[r2SCAN meta-GGA] low-density amorphous structure of InGaZnO4 at 5.24 grams per cubic centimetre, O atom (bonded to 1 In, 2 Ga and 1 Zn; 2.82 Å from the defect) at interstitial H (charge +1; as a hydroxyl; nearest metals Ga at 2.5 Å, Ga at 2.6 Å, Zn at 2.6 Å, In at 2.7 Å and Ga at 2.9 Å) (remark: not checked against measurements; a learned potential made the glass; without the cell's charged background, about 0.2 eV higher per unit of positive charge; with the core hole its sign may differ): initial-state O 1s core-level shift (CLS) from the mean O binding energy in the defect-free film = 0.84 eV, initial-state contribution to the O 1s binding energy shift, referenced to the same atom with no defect present = 0.13 eV
[r2SCAN on r2SCAN+rVV10 geometries] amorphous SiO2 after drying, with 1.4 free OH/nm² and exposed, strained Si centers, surface Si atom (bonded to 4 O, and to O of the adsorbate; 1.5 Å below the adsorbate-free surface's top heavy atom) beside intact adsorbed tBuCOOH, adsorbed at a surface density of 0.69 × 10¹⁴ per cm² (remark: one small patch, and a learned potential made the glass; the surface is metastable, as it has a lower form; at best metastable, as a reacted form is lower): ground-state QTAIM charge of Si = 3.23 e, Bader charge of Si with the core hole (hole charge included) = 3.34 e